First-principles data

With r²SCAN+rVV10, we obtain for an orthorhombic perovskite NaMgF3 (010)/kesterite-type Cu2ZnSnS4 (001) stack, coincidence cell 4 an interfacial work of separation of 0.612 J/m2, a closest atomic contact across the interface of 2.24 Å and a potential step due to the interface dipole of -0.273 eV.
With r²SCAN+rVV10, we obtain for a trigonal V6C5 (0001)/fcc Cu (111) stack an interfacial work of separation of 4.04 J/m2, a closest atomic contact across the interface of 1.94 Å and a work function of the film minus that of the substrate of 0.576 eV.
With r²SCAN+rVV10, we obtain for a cubic CoAl (110)/hexagonal Hf (10-11) stack, coincidence cell 3 an interfacial work of separation of 4.21 J/m2, a closest atomic contact across the interface of 2.45 Å and a work function of the film minus that of the substrate of 0.973 eV.
With r²SCAN+rVV10, we obtain for a cubic BeSe (111)A/hexagonal MoTe2 (0001) stack an interfacial work of separation of 0.390 J/m2, a closest atomic contact across the interface of 2.92 Å and a potential step due to the interface dipole of 0.617 eV.
Calculations on I-42d AgInSe2(101) on P-3m1 La2O2Se(0001), fit 2 with r²SCAN+rVV10 yield an interfacial work of separation of 0.693 J/m2, a closest atomic contact across the interface of 2.09 Å and a potential step due to the interface dipole of 1.30 eV.
With r²SCAN+rVV10, we obtain for a body-centered cubic Ta (110)/orthorhombic GeS (100) stack, coincidence cell 2 (remark: this method failed a lab check: work of separation) an interfacial work of separation of 3.01 J/m2.
Calculations on a trigonal Ni2In3 (0001)/low-BaSi2O5 (100) stack with r²SCAN+rVV10 (remark: this method failed a lab check: work of separation) yield an interfacial work of separation of 0.486 J/m2.
With r²SCAN+rVV10, we obtain for an orthorhombic SiS2 (110)/orthorhombic Sr2Ta2O7 (010) stack, coincidence cell 2 an interfacial work of separation of 0.278 J/m2, a closest atomic contact across the interface of 2.80 Å and a potential step due to the interface dipole of -0.278 eV.
Calculations on R-3m PtCoO2(01-12) on Pmn21 Cu2HgSiSe4(010) with r²SCAN+rVV10 (remark: this method failed a lab check: work of separation) yield an interfacial work of separation of 0.765 J/m2.
Calculations on a monoclinic SrBi2O4 (100)/cubic BaSnO3 (110) stack, coincidence cell 3 with r²SCAN+rVV10 yield an interfacial work of separation of 0.545 J/m2, a closest atomic contact across the interface of 2.61 Å and a potential step due to the interface dipole of -0.563 eV.
Calculations on a cubic TiIr3 (110)/monoclinic ZrSe3 (001) stack with r²SCAN+rVV10 (remark: this method failed a lab check: work of separation) yield an interfacial work of separation of 2.43 J/m2.
Calculations on Fm-3m YB12(100) on P63/mmc Ti(10-11), fit 4 with r²SCAN+rVV10 yield an interfacial work of separation of 5.99 J/m2, a closest atomic contact across the interface of 2.12 Å and a work function of the film minus that of the substrate of 1.05 eV.
With r²SCAN+rVV10, we obtain for P-6m2 WN(0001) on Fm-3m Au(111) an interfacial work of separation of 4.40 J/m2, a closest atomic contact across the interface of 2.81 Å and a work function of the film minus that of the substrate of -0.0242 eV.
With r²SCAN+rVV10, we obtain for P63/mmc Zr(10-10) on I222 Ag2BaSnS4(010) (remark: this method failed a lab check: work of separation) an interfacial work of separation of 2.88 J/m2.
Calculations on P4mm BaTiO3(210) on P-3m1 CaI2(0001) with r²SCAN+rVV10 yield an interfacial work of separation of 0.315 J/m2 and a closest atomic contact across the interface of 3.13 Å.
With r²SCAN+rVV10, we obtain for a cubic La2O3 (110)/orthorhombic InI (001) stack an interfacial work of separation of 0.739 J/m2, a closest atomic contact across the interface of 2.14 Å and a potential step due to the interface dipole of -2.12 eV.
With r²SCAN+rVV10, we obtain for a rhombohedral LiPb (11-20)/hexagonal SrIn2P2 (10-10) stack, coincidence cell 4 (remark: this method failed a lab check: work of separation) an interfacial work of separation of 0.535 J/m2.
With r²SCAN+rVV10, we obtain for P4/nmm BiOF(001) on Pa-3 PtP2(100) an interfacial work of separation of 0.362 J/m2, a closest atomic contact across the interface of 1.73 Å and a potential step due to the interface dipole of -1.06 eV.
With r²SCAN+rVV10, we obtain for an orthorhombic KAs (001)/rhombohedral RbLaSe2 (10-14) stack an interfacial work of separation of 0.401 J/m2, a closest atomic contact across the interface of 3.08 Å and a potential step due to the interface dipole of -1.13 eV.
Calculations on a tetragonal FeGa3 (001)/cubic RuSe2 (100) stack with r²SCAN+rVV10 yield an interfacial work of separation of 1.94 J/m2, a closest atomic contact across the interface of 2.33 Å and a potential step due to the interface dipole of -0.977 eV.
With r²SCAN+rVV10, we obtain for I-42d CdGeAs2(100) on P42/mbc PdSe(001) an interfacial work of separation of 1.08 J/m2, a closest atomic contact across the interface of 2.35 Å and a potential step due to the interface dipole of -0.456 eV.
With r²SCAN+rVV10, we obtain for a hexagonal KSnAs (10-10)/cubic ZnTe (110) stack an interfacial work of separation of 0.450 J/m2, a closest atomic contact across the interface of 2.51 Å and a potential step due to the interface dipole of -0.628 eV.
With r²SCAN+rVV10, we obtain for a trigonal La2O2Se (0001)/scheelite HfGeO4 (001) stack an interfacial work of separation of 0.941 J/m2, a closest atomic contact across the interface of 1.97 Å and a potential step due to the interface dipole of -1.10 eV.
With r²SCAN+rVV10, we obtain for a SiO2 (101) (P4_12_12)/rhombohedral RbPrSe2 (0001) stack an interfacial work of separation of 0.678 J/m2, a closest atomic contact across the interface of 2.82 Å and a potential step due to the interface dipole of 4.43 eV.